First-principles data

compound  case  method  remark  height of the Hf atom above its initial position at 13.72 fs [Å]  height of the Hf atom above its initial position at 25.44 fs [Å]  height of the Hf atom above its initial position at 41.09 fs [Å]  height of the Hf atom above its initial position at 58.63 fs [Å]  height of the Hf atom above its initial position at 76.63 fs [Å]  height of the Hf atom above its initial position at 103.55 fs [Å]
fluorinated monoclinic HfO2(001), with 7.6 bridging F per nm²  recoil ejection of Hf from the surface, kick along the outward normal to the Hf atom, which has 4 Hf-O and 2 Hf-F bonds to the surface and lies 1.13 Å below the highest atom, 1.06 nm² cell at 0 K, one trajectory after a recoil of 17.35 eV  r2SCAN molecular dynamics  may be off, as the trajectory didn't conserve energy well  0.58  1.02  1.55  2.08  2.53  3.03